First-principles data

formula, space group, case, functional, result
tetragonal LaPdIn₂Si (lanthanum palladium indium silicide), No. 107, +1.8% shear strain between [001] and [100], r²SCAN, mean NN distance 2.655 Å; smallest first-neighbour distance of silicon 2.320 Å; longest Si bond length in the first coordination shell 2.320 Å
Lu3TiO, P4/mmm, on the lattice of Gd3TiO, PBEsol, mean NN distance 2.568 Å; mean distance d_avg of the 2 nearest atoms from the Lu site 2.374 Å
austenitic GaNi₂Fe, -, spins up-up-down-down, PBEsol, mean NN distance 2.455 Å
hexagonal tungsten diboride, No. 191, on the lattice of MnB2, PBEsol, mean NN distance 1.899 Å; mean distance d_avg of the 12 nearest atoms from the W site 2.247 Å